SiC (P63mc, no. 186), silicon occupying the carbon site at a triple Shockley fault with (5,3) stacking on the (0001) plane, 4H polytype, Zhdanov numbers counted towards the Si face, charge 0, relative to its cubic site in the bulk / HSE06 on r²SCAN geometries (VASP) (remark: not checked against measurements) / site energy at 0.9 Å from the fault center toward the cation face (cubic stacking) 0.006 eV / site energy E_site in cubic (ABC) stacking at a distance of 1.6 Å from the central plane of the fault in the anion-face direction 0.030 eV